First-principles data

Task: estimate the SevenNet-l3i5 (machine-learned potential) result for cubic Na3PTe4 in I-43m.
Answer: softest optical mode frequency at q = 0 (negative if unstable) 29.50 cm⁻¹

Q: What does AM05 give for La6Cu3Ni in Amm2 (-0.5% uniaxial strain along [010])?
A: The N(E) within ~0.2 eV of EF is 1.093 states/eV per atom.

Q: What does DFT (LDA) give for orthorhombic CGe3Si3Sn in Pmm2?
A: The cell volume per atom is 19.2 Å^3/atom.

Q: What does PET-MAD-S 1.6 (machine-learned potential) give for monoclinic Ga2K2S2SeTe in Pm?
A: The cell volume per atom is 32.9 Å^3/atom.